[HSE06] Ga₂SiF₆ [Fm-3m]: calculated band gap = 5.4 eV
[r²SCAN+D4] LuSBr [Pbcn]: volume = 32 Å³ per atom
[r2SCAN] Hf2AlC MAX phase [P63/mmc]: phonon-limited resistivity at 300 K along the most conductive direction (r2SCAN) = 11.97 μΩ-cm, resistivity ratio of the least conductive to the most conductive direction at the r2SCAN level = 3.56, ρ_ph(77 K) from Ziman's formula with r2SCAN = 2.13 μΩ-cm, phonon-limited temperature coefficient of resistivity α (r2SCAN, 300 K) = 0.388 % per K, Drude relaxation time at 300 K = 16.8 fs, r2SCAN plasma frequency = 4.30 eV
[r2SCAN] CdGe(PO4)2 [C2/m]: frequency shift per unit pressure of the highest Gamma-point phonon = 5.32 cm⁻¹ per GPa, −∂ln ω/∂ln V of the highest-frequency phonon at Γ = 0.33, pressure coefficient of the highest-frequency Raman mode = 5.32 cm⁻¹ per GPa, smallest zone-centre mode Grüneisen parameter γ_i (ω > 50 cm⁻¹) = 0.05, bulk modulus from hydrostatic compression = 75 GPa, maximum phonon frequency ω_max at the Gamma point (no NAC) = 1204 cm^-1
[r²SCAN+rVV10] Ba₂Sn [Pnma]: calculated band gap = 0.2 eV
[PBE] 1T-LiTiS₂: formation energy from the elements = -1.4 eV atom⁻¹
[r²SCAN+rVV10] LiCaAcN2 [P3m1]: volume = 17 Å³ per atom
[r²SCAN+rVV10] 2H-LiNbS₂: calculated smallest valence-to-conduction band separation at the same k-point = 1.68 eV